{"formula": "a-InGaZnO (In:Ga:Zn = 1:3:2)", "case": "Zn atom (bonded to 4 O; 3.98 Å from the defect) at an O vacancy with one H 2.1 Å away (charge -1; as H on metal; the missing O was bonded to 1 In, 1 Ga and 1 Zn; the metals nearest to the vacant site are Zn at 1.5 Å, Ga at 1.6 Å, In at 2.4 Å, Ga at 3.1 Å and Zn at 3.3 Å)", "xc": "LAK on r²SCAN geometries", "remark": "such values missed their lab check; a learned potential made the glass; the structure isn't a minimum in HSE06; metals trap two of the electrons, and in HSE06 such forms are almost never as stable as charge +1", "⁶⁷Zn quadrupole coupling constant (C_Q) [MHz]": 13.2}